DFT results

According to optB86b-vdW, Mg2Cd2ZnSe5 (Imm2) has a computed lowest direct band-gap energy E_dir of 1.296 eV.
According to vdW-DF-cx, ScInN2 (No. 160) has a harmonic mean of the directional hole effective masses of 0.916 m₀, a Voigt–Reuss–Hill shear modulus of 41.81 GPa, a Hill Young's modulus EH of 113.6 GPa, an elastic constant C11 of 218.1 GPa and an elastic constant C12 of 110.1 GPa.